ZrTa2C3 (No. 164) by vdW-DF-cx → calculated band gap 0.00 eV
SrGaGeH (P3m1) by HSE06@PBE → calculated band gap 0.99 eV
CdI2-type PtSe2, ultrathin sheet, 3-layer stack by r2SCAN+rVV10 (remark: doubtful) → density of states within about 0.2 eV of the Fermi level 0.127 states/eV per atom
ScAlO3 perovskite (No. 62), (0 0 1) face, 9.9 Å thick by r2SCAN → electron affinity 2.60 eV
In2GaAs2Sb (No. 8), neutral Ga-on-Sb antisite, 30-atom cell, chemical potentials of the pure elements by LDA (remark: doubtful: it includes the strain energy of another functional's geometry) → formation energy 1.54 eV
SrPbF4 (No. 166), (11-20) face, 8.4 Å thick by HSE06@PBE → electron affinity 1.22 eV
RuNiAl3 (I4mm), neutral Al-on-Ni antisite, 25-atom cell, from the pure elements by r2SCAN → formation energy 1.49 eV
KMo3S3 (P63/m), (0001) surface, 4.4 Å film by PBE (remark: doubtful: it includes the strain energy of another functional's geometry) → surface energy 1.00 J/m²
GeSiO4 (No. 65) by PBEsol → lattice constant a 6.084 Å, lattice constant b 6.140 Å, lattice constant c 2.795 Å, density 5.239 g/cm³, mean distance to the nearest neighbour 1.815 Å, shortest distance between two atoms 1.805 Å
wurtzite GaN (No. 186), (10-10) face, 8.4 Å thick by HSE06@PBE → calculated smallest direct gap 2.708 eV [experiment: bulk GaN (P63mc): band gap = 3.39 eV (bulk)]
CdHg2SeTe2 (P3m1), (11-20) surface, 9.2 Å film by r2SCAN → mean distance to the nearest neighbour 2.702 Å, distance between the film's outermost nuclei 7.589 Å, shortest distance between two atoms 2.616 Å
Na6AsPS8 (No. 81) by PBE+D3 (remark: doubtful: the cell and its end members may not have kept one structure) → energy of mixing from Na3PS4 and Na3AsS4 in the P-421c structure 0.780 meV/atom